First-principles data

Q: What does r²SCAN+rVV10 give for tetragonal (P42/nmc) Hf0.5Zr0.5O2 with Ca on 3.12% of the cation sites and compensating vacancies on 1.56% of the O sites (clamped to the polar phase's (001) plane at -3% biaxial strain, in its own lowest orientation, one quasi-random Zr16Hf15CaO63 cell)?
A: The average effective coordination number of O is 3.3 and the mean bond length around O is 2.132 angstrom.

Q: What does DFT-PBEsol give for the band of the C-H stretch of CH3 bonded to N (one mode per cell) at the reacting site after the step Hf(NEtMe)4 → Hf(NEtMe)3* + NEtMe* on clean Si(100)-p(2×2) with buckled dimers (cell covering 1.2 square nanometres) (remark: not checked against measurements; the product may have lower forms)?
A: The infrared intensity per cell for polarization perpendicular to the surface is 4.9 km/mol.

Task: estimate the HSE06 on r²SCAN geometries result for the coherent twin boundary on (111) in Ge in Fd-3m (with 2×10²⁰ free electrons per cm³) (remark: not checked against measurements; the cell has little or no gap).
Answer: planar fault energy 31.1 mJ/m²

Task: estimate the rev-vdW-DF2 result for Se_S in free-standing monolayer 2H-MoS2.
Answer: stable charge state at midgap Fermi level 0.00 e

Q: What does DFT (r2SCAN) give for Ni2HfSi2 in I4/mmm (remark: not checked against measurements)?
A: The Sharvin conductance per unit area through the (001) plane is 0.915 ×10¹⁵ S/m², the Sharvin conductance per unit area through the (100) plane is 0.695 ×10¹⁵ S/m², the Sharvin conductance per unit area through the (110) plane is 0.663 ×10¹⁵ S/m², the Sharvin conductance per unit area through the (101) plane is 0.742 ×10¹⁵ S/m², the Sharvin conductance per unit area through the (111) plane is 0.675 ×10¹⁵ S/m² and the direction-averaged specific Sharvin conductance is 0.772 ×10¹⁵ S/m².

Q: What does ωB97M-V without VV10//ωB97X-D3(BJ) give for gaseous MgH(OMe) (name: hydrido(methoxo)magnesium)?
A: The total dipole moment is 0.14 D.

Task: estimate the a mean-field microkinetic model on optB88-vdW//rev-vdW-DF2 (worse than guessing on published processes) result for the thermal ALD cycle MoF5 / purge / CH3OH / purge for Mo on Mo(110) (doses: 10 Pa for 2 s then 100 Pa for 10 s, with 5 s purges) (remark: this model missed its lab check; saturation is unsure, as dense layers rebuild the surface; no growth of Mo; that may be false, as this functional puts deposition too far uphill; a gap in growth may be false, as a full layer can jam in the model).
Answer: net Mo growth per cycle at 200 °C 0.00 atoms/nm² and net Mo growth per cycle at 300 °C 0.00 atoms/nm²

Q: What does PBEsol on r²SCAN+rVV10 geometries give for a freestanding (001)-oriented tetragonal ZrO2 (P42/nmc) thin film with a thickness of 6 cation layers (hkl relative to a 3.6 Å × 3.6 Å × 5.2 Å cell, unpassivated) (remark: not checked against measurements)?
A: The E_surf (mean of both faces) is 1.4 J/m², the E_rel (reference: bulk monoclinic P21/c) is 442.6 meV per cation, the parent-crystal ΔE vs. bulk monoclinic (P21/c) is 78.7 meV per cation and the absolute difference in E_vac between the top and bottom surfaces is 0.00 eV.

Q: What does hybrid DFT (HSE06) give for B on Si's site next to O on C's site in 4H-SiC in P63mc (4H polytype, charge 0, spin 1/2, on the hexagonal site of C and the quasi-cubic site of Si, about Cs symmetry, nucleus: Si with 4 C at 1.88 to 1.90 Å, 2.64 Å from the atom with the most spin, mean of 2 alike) (remark: the isotropic part lacks core polarization)?
A: The ²⁹Si principal hyperfine coupling constant (smallest in magnitude) is -39.2 MHz, the intermediate-magnitude principal value of the ²⁹Si hyperfine tensor is -40.0 MHz and the ²⁹Si A-tensor eigenvalue of greatest magnitude is -44.7 MHz.

Q: What does r²SCAN+rVV10 give for monoclinic (P21/c) HfO2 with N on 6.25% of the anion sites and compensating vacancies on 3.12% of the O sites (stress-free, Hf32O58N4 cell) (remark: not checked against measurements)?
A: The min(apc, bpc, cpc) is 5.116 angstrom, the intermediate axis length of the pseudocubic unit cell is 5.170 angstrom and the maximum pseudocubic lattice parameter is 5.287 angstrom.

Task: estimate the LAK on r²SCAN geometries result for an O atom (bonded to 1 In and 2 Ga at 1.83 to 2.16 Å) in InGaZnO4 (amorphous, low density, 5.53 g/cm³) (pristine, quenched model 4) (remark: such values missed their lab check; a learned potential made the glass).
Answer: electric quadrupole coupling constant C_Q of the O-17 nucleus 3.51 MHz

Task: estimate the ωB97X-D3(BJ) result for gaseous In(OH)⁻ (doublet, anion of: hydroxoindium) (remark: more diffuse functions might bind the anion more).
Answer: ZPE 0.307 eV

Task: estimate the DFT (r2SCAN) result for a Zn atom (bonded to 4 O; 3.90 Å from the defect) at an O vacancy holding one H (charge +1; as H on metal; the missing O was bonded to 1 In and 2 Ga; nearest metals Ga at 1.9 Å, Ga at 1.9 Å, In at 2.7 Å, Zn at 3.4 Å and In at 3.5 Å) in amorphous mixed oxide of indium, gallium and zinc in the atomic proportions 1:3:2 (remark: not checked against measurements; a learned potential made the glass; without the cell's charged background, about 0.2 eV higher per unit of positive charge; with the core hole its sign may differ).
Answer: initial-state contribution to the Zn 1s binding energy shift from the average over Zn atoms in the defect-free film 0.65 eV and Zn 1s BE shift (initial state only, same atom, defective minus pristine) 0.10 eV

Q: What does scalar-relativistic LDA give for an isolated pair of neutral Mn and Mo atoms (lowest electronic state found, classical scattering by the repulsive part of the potential, by centre-of-mass energy) (remark: not checked against measurements)?
A: The momentum-transfer cross section at 100 eV is 3.46 Å², the momentum-transfer cross section at 300 eV is 2.30 Å², the momentum-transfer cross section at 1000 eV is 1.34 Å² and the momentum-transfer cross section at 3000 eV is 0.702 Å².

Q: What does transition-state theory on r²SCAN+rVV10 give for the reaction Si-N + H2O → Si-OH + H-N of one molecule with one Si-N bond in hydrogenated amorphous silicon carbonitride (a-SiCN:H, 21 at.% H, Si46N32C26H28 cell) (for one typical Si–N bond of length 1.81 Å, Si bound to 3 N and 1 C, departing N bound to 3 Si, Si–N–Si angles of 113° and 121° to this bond) (remark: not checked against measurements; the glass is a bond-switching model; other bonds change too; the highest of 2 saddles; rough, as the saddle's unstable mode wasn't resolved; no tunnelling or back reaction)?
A: The common logarithm of the preexponential factor A in s⁻¹ (T = 25 °C, zero-point contribution included) is 12.5, the common logarithm of the preexponential factor A in s⁻¹ (T = 400 °C, zero-point contribution included) is 12.5 and the common logarithm of the preexponential factor A in s⁻¹ (T = 900 °C, zero-point contribution included) is 12.6.

Q: What does DFT (r2SCAN) give for an O atom (bonded to 2 In and 1 Ga; 3.92 Å from the defect) at interstitial H (charge -1; as H on metal; nearest metals In at 1.8 Å, Zn at 1.8 Å, In at 3.0 Å, Zn at 3.1 Å and Zn at 3.2 Å) in amorphous mixed oxide of indium, gallium and zinc in the atomic proportions 2:1:2 (remark: such values missed their lab check; a learned potential made the glass; usually not the lowest form at this charge)?
A: The electric quadrupole coupling constant C_Q of the O-17 nucleus is 5.33 MHz and the quadrupole asymmetry parameter η is 0.64.

Task: estimate the scalar-relativistic r²SCAN result for a neutral Se atom interacting with a neutral Sb atom in vacuum (in the lowest electronic state located).
Answer: highest occupied molecular orbital energy at a separation of 2.2 Å -4.49 eV

Task: estimate the ωB97M-V//r²SCAN+rVV10 result for the reaction O-GaMe2* → O-Ga(CH2)* + CH4 (hydrogen transfer between ligands; following O-H* + GaMe3 → O-GaMe2* + CH4; the grafted Ga is bonded to one O and one OH of the surface) on α-cristobalite SiO2(101) with 4.9 single silanols per nm² (1.63 nm² cell) (remark: not checked against measurements; other bonds change too).
Answer: ΔE to the non-interacting products (reaction energy) -0.28 eV, reaction energy ΔE before by-product desorption, products adsorbed -0.43 eV and desorption energy of the volatile product 0.15 eV

Task: estimate the PBEsol (partly with r²SCAN force constants) + T-matrix and Boltzmann transport result for an interstitial Li atom (Li_i) in m-HfO2 (defects of charge +1 at 1 × 10²⁰ cm⁻³, no scattering by free electrons or holes) (remark: the same calculation in r2SCAN missed its lab check on dopants that give free carriers; the defect's scattering is probably a little low; the host's anharmonic force constants fit less well than usual).
Answer: ⟨τph-def⁻¹⟩ at 1.5 THz (IFC perturbation only) 0.93 ns⁻¹, ⟨τph-def⁻¹⟩ at 2 THz (IFC perturbation only) 3.0 ns⁻¹, ⟨τph-def⁻¹⟩ at 3 THz (IFC perturbation only) 25 ns⁻¹, ⟨τph-def⁻¹⟩ at 4 THz (IFC perturbation only) 33 ns⁻¹, ⟨τph-def⁻¹⟩ at 6 THz (IFC perturbation only) 58 ns⁻¹ and ⟨τph-def⁻¹⟩ at 8 THz (IFC perturbation only) 73 ns⁻¹

Task: estimate the DFT (r2SCAN) result for O incorporated on the N sublattice (O_N) in cubic BN (net magnetization 1 μB (q = 0), 0 μB (q = -1)) (remark: one charge is never the lowest (negative U)).
Answer: mass-weighted lattice relaxation ΔQ between the 0 and -1 charge states 2.01 amu^½ Å and maximum displacement of any atom between the q = 0 and q = -1 geometries 0.52 angstrom

Task: estimate the HSE06 on r²SCAN geometries result for an In atom (bonded to 5 O; 2.64 Å from the defect) at an O vacancy (charge +2; the missing O was bonded to 4 In; nearest metals In at 2.2 Å, In at 2.5 Å, In at 2.6 Å, In at 2.6 Å and In at 3.7 Å) in amorphous mixed oxide of indium, gallium and zinc in the atomic proportions 10:1:1 (remark: such values missed their lab check, which had only other elements; a learned potential made the glass; the sign means little, as η is near 1).
Answer: ¹¹⁵In NMR quadrupolar coupling parameter C_Q -254 MHz

Task: estimate the r²SCAN+rVV10 result for one Sr atom on free-standing pristine monolayer 1H-MoSe2 (remark: not checked against measurements; assumes that the spin changes freely).
Answer: ΔE‡ for passage through the sheet, relative to the landing site 5.32 eV

Q: What does HSE06 on r²SCAN+rVV10 geometries give for non-polar orthorhombic (Pbcn) HfO2 where Mo fills 6.25% and charge-compensating vacancies fill 3.12% of the cation sites (stress-free, Hf29Mo2O64 SQS supercell, one configuration) (remark: not checked against measurements)?
A: The total energy difference with respect to the polar Pca2_1 polymorph is -10.7 meV per formula unit.

Task: estimate the RPBE result for the Σ3 (112)[1-10] symmetric tilt grain boundary in fcc Al (remark: the same calculation in r2SCAN missed its lab check).
Answer: grain boundary energy per unit area 0.376 J/m²

Task: estimate the B3LYP-D4/C-PCM result for the aqueous cleavage of the Si-N bond of Si(NHSiH3)F2-NHSiH3 (a cluster model of silicon nitride) by H3PO4 (3 further explicit waters, etchant at 1 mol/L, associative path) (remark: this method missed its lab check; ωB97M-V's Si-N barriers are far below those from measured etch rates).
Answer: Gibbs free energy increase at 25 °C between the two points that define the ωB97M-V barrier 34.2 kJ/mol

Q: What does transition-state theory on rev-vdW-DF2//r²SCAN+rVV10 give for the reaction C2H3O2* → CH3* + CO2 at a full inhibitor layer of acetic acid (bound by AcOH → C2H3O2* + ½ H2; 5.6 per nm²) on bare TiN(100) slab (cell footprint 1.78 nm²) (remark: r2SCAN+rVV10 missed its lab check on layers' densities and losses; with estimated vibrations)?
A: The Arrhenius-form activation energy for release of the gaseous product from the surface at 250 °C is 0.46 eV and the log10[k_des(product) (s⁻¹)] at 250 °C is 11.7.

Task: estimate the DFT (r2SCAN) result for 4H-SiC (P63mc) with Sb on 2.08% of the C sites (1.0×10²¹ cm⁻³) (periodic array of neutral dopants, site beside 4 Si (hexagonal), at the undoped r2SCAN lattice, site symmetry 3m, no spin-orbit coupling) (remark: the same calculation in HSE06 missed its lab check; another form is close in energy, and other methods may prefer it).
Answer: calculated Eg(doped) − Eg(undoped), taken between host-like band edges -0.357 eV

Q: What does HSE06 + Boltzmann transport with a constant mean free path give for PtHg4 in Im-3m (r2SCAN structure) (remark: the same calculation in r2SCAN missed its lab check)?
A: The apparent carrier density 1/(e·abs(⟨RH⟩)) at 295 K is 0.282 ×10²² cm⁻³ and the Hall mobility per nanometre of carrier mean free path (T = 295 K) is 6.08 cm²/(V s).

Task: estimate the TASK on r²SCAN geometries result for GaN:Si (P6₃mc) with [Si] = 6.1×10²⁰ cm⁻³ (1.39% of N sites) (periodic charge-neutral doping, pristine r2SCAN lattice constants, SOC not included) (remark: not checked against measurements).
Answer: VBM shift upon doping, with host-core alignment -0.065 eV, valence-band-edge spectral weight after doping 74 %, Si contribution to the valence band maximum 0.6 %, exchange splitting of the valence band maximum (minority minus majority spin) 0.013 eV, change in CBM energy due to doping, with the host atom cores as reference 0.064 eV and Bloch character retained by the conduction band edge 96 %

Task: estimate the DFT (r2SCAN) result for an O atom (bonded to 3 In; to 4 In without the defect; 1.91 Å from the defect) at interstitial H (charge -1; as a hydroxyl; nearest metals In at 2.5 Å, Zn at 2.7 Å, In at 2.7 Å, In at 2.8 Å and Zn at 3.1 Å) in amorphous mixed oxide of indium, gallium and zinc in the atomic proportions 3:1:1 (remark: not checked against measurements; a learned potential made the glass; it may ionize in a larger cell; metals trap two of the electrons, and in HSE06 such forms are almost never as stable as charge +1; without the cell's charged background, about 0.2 eV higher per unit of positive charge; with the core hole its sign may differ).
Answer: initial-state contribution to the O 1s binding energy shift from the average over O atoms in the defect-free film -0.11 eV and O 1s BE shift (initial state only, same atom, defective minus pristine) -0.38 eV

Q: What does r²SCAN+rVV10 give for P21/c-phase ZrO2 with 6.25% of cation sites Gd, 3.12% of cation sites Ti and 1.56% of O sites vacant to compensate charge (stress-free, Zr29Gd2TiO63 SQS supercell, one configuration)?
A: The Z*(Gd), mean is 4.03 e, the Z*(Zr), mean is 5.28 e, the Z*(Ti), mean is 4.70 e and the Z*(O), mean is -2.64 e.

Task: estimate the CCSD(T)//ωB97X-D3(BJ) result for the gas-phase dissociative ionization e⁻ + Te(tBu)2 → Te(tBu) + tBu⁺ + 2 e⁻ (remark: not checked against measurements).
Answer: reaction threshold energy from thermochemistry at 0 K 8.80 eV